Calculated properties

## W3Te2Se4 in Cm, pair: Se Te
PET-MAD, in a cluster expansion on structures that the potential relaxed and DFT didn't results
critical temperature for disordering predicted by a machine-learned interatomic potential's cluster expansion: 70 K
T for full site disorder (MLIP-based CE): 80 K
antisite concentration at 1000 K from a cluster expansion fitted to a machine-learned potential: 66.7 %
chemical ordering energy from a cluster expansion fitted to a machine-learning potential: 4 meV atom⁻¹

## tetragonal Pt5SiTi in P4/mmm, pair: Pt Ti
PET-MAD, in a cluster expansion on structures that the potential relaxed and DFT didn't results
remark: or higher
critical temperature for disordering predicted by a machine-learned interatomic potential's cluster expansion: 4000 K
T for full site disorder (MLIP-based CE): 4000 K